Compound & Space group & System & Method & Remark & Result \\
\hline
corundum (aluminum(III) oxide) & - & Si$_{Al}$ center, total magnetization (μB): 0 for q = -1, 1 for q = -2 & HSE06 & it has rearranged away from the named sites; from an extrapolated curve; such values missed their lab check & ΔE$_{rel}$ at q = -2, initial geometry q = -1 2.73 eV; Huang-Rhys parameter for charge state -2, from the relaxed geometry of charge state -1 62 \\
4H-carborundum & - & v$_{C}$–Ge$_{Si}$ center, hk pair with h on the Si sublattice and k on the C sublattice, net magnetic moment 1 μB when the charge is -1 and 0 μB when it is -2 & HSE06 & such values missed their lab check & ΔE$_{rel}$ at q = -1, initial geometry q = -2 0.61 eV; Huang-Rhys parameter for charge state -1, from the relaxed geometry of charge state -2 22; energy of the effective phonon mode at charge -1, 1D configuration coordinate for the -1/-2 transition 25 meV; ΔE$_{rel}$ at q = -2, initial geometry q = -1 0.70 eV; Huang-Rhys parameter for charge state -2, from the relaxed geometry of charge state -1 19; energy of the effective phonon mode at charge -2, 1D configuration coordinate for the -1/-2 transition 33 meV \\
monoclinic HfO2 & P21/c & Ti on Hf's site next to interstitial H, net spin 0 μB at charge -1 and 1 μB at charge -2, in a metastable form at charge -2 & r2SCAN & one charge is never the lowest (negative U); the pair isn't bound at some charges; from an extrapolated curve; such values missed their lab check & ΔE$_{rel}$ at q = -2, initial geometry q = -1 0.97 eV; Huang-Rhys parameter for charge state -2, from the relaxed geometry of charge state -1 21 \\
wurtzite GaN & P63mc & F on N's site next to Sc on Ga's site, net spin 1 μB at charge +1 and 0 μB at charge 0 & HISS & one charge is never the lowest (negative U); it has rearranged away from the named sites; such values missed their lab check & ΔE$_{rel}$ at q = +1, initial geometry q = 0 1.15 eV; Huang-Rhys parameter for charge state +1, from the relaxed geometry of charge state 0 38; energy of the effective phonon mode at charge +1, 1D configuration coordinate for the +1/0 transition 28 meV; ΔE$_{rel}$ at q = 0, initial geometry q = +1 1.06 eV; Huang-Rhys parameter for charge state 0, from the relaxed geometry of charge state +1 33; energy of the effective phonon mode at charge 0, 1D configuration coordinate for the +1/0 transition 29 meV \\